DFT results

wurtzite GaN doped with 16.7% Sc on the cation sites, stress-free, one quasi-random Ga40Sc8N48 cell, uniform polarization reversal through the layered hexagonal structure | r2SCAN meta-GGA (remark: not checked against measurements) | ΔE_sw (switching barrier): 345.3 meV per formula unit | relative energy of the reversed state (initial state = 0, dopants not redistributed): 0.3 meV per formula unit
wurtzite GaN doped with 8.33% Y on the cation sites, (0001) film at 0% biaxial strain, one quasi-random Ga44Y4N48 cell, lowest unconstrained path found for polarization reversal in 48 formula units | r2SCAN meta-GGA (remark: not checked against measurements) | ΔE_sw (switching barrier): 95.6 meV per formula unit
Ge-doped polar orthorhombic Hf0.5Zr0.5O2 (Pca2₁) with Ge on 6.25% of cation sites, (111) film at +2% biaxial strain, one quasi-random Hf15Zr15Ge2O64 cell, lowest unconstrained path found for polarization reversal in 32 formula units | DFT (PBEsol) (remark: not checked against measurements) | ΔE_sw (switching barrier): 18.9 meV per formula unit
wurtzite Al0.75Sc0.25N with Lu on 2.08% of the cation sites, stress-free, one quasi-random Al35Sc12LuN48 cell, lowest unconstrained path found for polarization reversal in 48 formula units | HSE06 on r2SCAN+rVV10 geometries (remark: not checked against measurements) | ΔE_sw (switching barrier): 71.1 meV per formula unit
Ca-doped polar orthorhombic Hf0.5Zr0.5O2 (Pca2₁) with Ca on 3.12% of cation sites and charge-compensating vacancies on 1.56% of O sites, stress-free, one quasi-random Zr16Hf15CaO63 cell, lowest unconstrained path found for polarization reversal in 32 formula units | HSE06 on r2SCAN+rVV10 geometries (remark: not checked against measurements) | ΔE_sw (switching barrier): 41.5 meV per formula unit
wurtzite Al0.67Sc0.33N with 12.5% Zn on the cation sublattice compensated by V_N on 4.17% of N sites, stress-free, one quasi-random Al26Sc16Zn6N46 cell, uniform polarization reversal through the layered hexagonal structure | HSE06 on r2SCAN+rVV10 geometries (remark: not checked against measurements) | ΔE_sw (switching barrier): 49.2 meV per formula unit
ZrO2:(Nb,N) in the polar Pca2₁ phase, 12.5% cation-site Nb and 6.25% anion-site N, stress-free, one quasi-random Zr28Nb4O60N4 cell, lowest unconstrained path found for polarization reversal in 32 formula units | DFT (PBEsol) (remark: not checked against measurements) | ΔE_sw (switching barrier): 37.9 meV per formula unit
wurtzite Al0.75Sc0.25N with 12.5% Ca on the cation sublattice compensated by V_N on 4.17% of N sites, stress-free, one quasi-random Al30Sc12Ca6N46 cell, uniform polarization reversal through the layered hexagonal structure | HSE06 on r2SCAN+rVV10 geometries (remark: not checked against measurements; includes an atom's hop to another site) | ΔE_sw (switching barrier): 87.8 meV per formula unit
Y-doped polar orthorhombic ZrO2 (Pca2₁) with Y on 6.25% of cation sites and charge-compensating vacancies on 1.56% of O sites, (111) film at -2% biaxial strain, one quasi-random Zr30Y2O63 cell, uniform polarization reversal through the tetragonal structure | DFT (PBEsol) (remark: not checked against measurements) | ΔE_sw (switching barrier): 26.5 meV per formula unit | relative energy of the reversed state (initial state = 0, dopants not redistributed): 14.4 meV per formula unit | half of the polarisation reversal 2P_s along the c-axis: 50.9 μC/cm²
polar orthorhombic (Pca21) ZrO2 with Ba on 3.12% of the cation sites and compensating vacancies on 1.56% of the O sites, (001) film at +3% biaxial strain, one quasi-random Zr31BaO63 cell, lowest unconstrained path found for polarization reversal in 32 formula units | DFT (PBEsol) (remark: not checked against measurements) | ΔE_sw (switching barrier): 34.0 meV per formula unit
wurtzite AlN doped with 8.33% In on the cation sites, (0001) film at -2% biaxial strain, one quasi-random Al44In4N48 cell, lowest unconstrained path found for polarization reversal in 48 formula units | HSE06 on r2SCAN+rVV10 geometries (remark: not checked against measurements) | ΔE_sw (switching barrier): 96.0 meV per formula unit
polar orthorhombic (Pca21) HfO2 with La on 6.25% of the cation sites and Nb on 6.25% of the cation sites, stress-free, one quasi-random Hf28La2Nb2O64 cell, lowest unconstrained path found for polarization reversal in 32 formula units | DFT-LDA (remark: not checked against measurements) | ΔE_sw (switching barrier): 40.9 meV per formula unit